Simulation summary

GGA-PBEsol run on Mo2Rh3 [P-3m1], pressurized to 15 GPa finished: mean density of states in a window of roughly ±0.2 eV centred on EF = 1.236 states/eV per atom
vdW-DF-C09 run on Pb2CuIn [P4/mmm], fixed Pt2CuIn cell finished: mean density of states in a window of roughly ±0.2 eV centred on EF = 0.292 states/eV per atom, average Fermi velocity = 12.59 10⁵ m/s
PBEsol+D3(BJ) run on CsNO [Amm2] finished: mean density of states in a window of roughly ±0.2 eV centred on EF = 1.278 states/eV per atom, average Fermi velocity = 1.920 10⁵ m/s
AM05 run on CuO [P42/mmc], uniaxially strained by +1% along [110] finished: mean density of states in a window of roughly ±0.2 eV centred on EF = 0.548 states/eV per atom, average Fermi velocity = 3.028 10⁵ m/s, E_strain = 0.009 meV/atom, uniaxial stress σ (positive in tension) = 0.077 GPa